C$_4$H$_8$N$_{10}$O$_8$ [P-1, triclinic], +1.5% biaxial strain in the (001) plane / rVV10 (remark: doubtful) / conduction-band effective mass: 4.90 m_e
Cu2 O2 Sr1 [I4$_1$/amd, tetragonal], +1.5% uniaxial strain along [110] / LDA (remark: doubtful: the differences between the cells may be largely numerical noise or rounding) / conduction-band effective mass: 1.18 m_e
K1 Lu1 Te2 [P6$_3$/mmc, hexagonal] / r²SCAN / conduction-band effective mass: 0.47 m_e
Pb$_2$SnO$_4$ (lead orthostannate) [I4/mmm, tetragonal], at 3 GPa / r²SCAN / conduction-band effective mass: 0.41 m_e
In1 N5 Sc2 Y2 [C2/m, monoclinic] / WC (remark: doubtful) / conduction-band effective mass: 0.32 m_e
C4 S6 [P2$_1$/c, monoclinic], at 6 GPa / LDA / conduction-band effective mass: 0.80 m_e
B3 Cs1 S5 [P1, triclinic], +3% uniaxial strain along [100], other dimensions held / optB88-vdW / conduction-band effective mass: 1.29 m_e
CsNaInBi [R3m] / r²SCAN / conduction-band effective mass: 0.35 m_e
C6H6I2N2O [P-1] / HSE06+D3 / conduction-band effective mass: 2.95 m_e
Cs2TeO2F4 [I4/mmm] / GGA-PBEsol / conduction-band effective mass: 0.91 m_e
monoclinic copper germanium sulphide, -3% biaxial strain in the (100) plane / r²SCAN / conduction-band effective mass: 0.15 m_e
Cs$_2$SiF$_6$ (caesium hexafluorosilicate) [Fm-3m, cubic], on the lattice of Cs2RuF6 / GGA-PBEsol / conduction-band effective mass: 0.51 m_e
rock-salt barium monoxide, +3% shear strain between [001] and [110] / r²SCAN (remark: doubtful) / conduction-band effective mass: 0.50 m_e; vs experiment: unstrained BaO (phase not stated): electron mass = 0.59 m_e (600 K, Hall mobility)
Ga2 O7 Si2 [C2/m, monoclinic] / TASK / conduction-band effective mass: 0.45 m_e
Ag1 C1 N1 O1 [P2$_1$/m, monoclinic] / GLLB-SC / conduction-band effective mass: 1.52 m_e
C6H4Br2O2Se [Pc], at 1.5 GPa / r²SCAN+D3(BJ) (remark: doubtful) / conduction-band effective mass: 1.02 m_e